Calculated properties

When Si-site Ru in 4H-CSi (polytype 4H, h-type Si site, defect charge +1, unpaired electrons: 1, carrier scattering omitted, 1E20 defects/cm3, temperature 300 K, relaxation-time approx.) is calculated with PBEsol (partly with r²SCAN force constants) + T-matrix and Boltzmann transport (remark: the same calculation in r2SCAN missed its lab check on dopants that give free carriers; the defect's scattering is probably a little low; leaves out scattering by the defect's spin or reorientation; rough, as its electronic state depends on the k-points; the force constants are rough; sensitive to a small gap between the defect's levels), the phonon frequency (below which 50% of the heat is carried) is 2.5 THz and the phonon mean free path (below which 50% of the heat is carried) is 1300 nm.